First-principles data

Within HSE, a magnesium–magnesium defect pair (Mg_Ga–Mg_Ga) in monoclinic Ga₂O₃ (charge 0, spin 1, on the Ga site with 4 O at a mean 1.84 Å and the Ga site with 6 O at a mean 2.00 Å, about C1 symmetry, nucleus: O with 2 Ga at 1.90 to 2.05 Å and 1 Mg at 1.99 Å, 3.17 Å from the atom with the most spin) is found to have a Fermi contact hyperfine coupling a_iso of ¹⁷O of -33.2 MHz, an anisotropic part b of the ¹⁷O hyperfine interaction (A∥ = a_iso + 2b) of -54.7 MHz, a ¹⁷O quadrupole coupling constant of -10.1 MHz, a η_EFG of 0.48, a Voronoi atomic spin population ρ of 0.701 electrons and a s-orbital spin population in the atom's PAW sphere of 0.013 electrons.